Calculated properties

InBO₂ (space group P4₁, no. 76)
functional: r²SCAN with spin–orbit coupling
hole-band spin splitting: 0.00 meV
magnitude of the conduction-band spin splitting: 0.00 meV
k-linear conduction-band spin-splitting coefficient: 0.06 eV Å

TiCrCa₂O₆ (space group P2₁/c, no. 14)
functional: r²SCAN+U
formation energy: -3.05 eV/atom

ErCoIn5 (space group P4/mmm)
functional: r2SCAN
unscreened Drude plasma energy: 4.42 eV
lowest of the three principal unscreened plasma energies: 3.54 eV
energy of the lowest plasmon mode: 12.61 eV
percentage of solar radiation absorbed by an opaque slab: 39 %
daylight transmittance of a 10 nm film: 11 %
width of the hyperbolic frequency range: 0.00 eV

Na4Np3PuTe8 (space group R-3m)
functional: r²SCAN+rVV10
μ_0M_s: 0.38 T